First-principles data

At the RPBE level, Ti diffusion in bulk Rh (remark: the same calculation in r2SCAN missed its lab check) shows an energy barrier for migration of the pair formed by Ti on a Rh site and a Rh vacancy of 1.84 eV.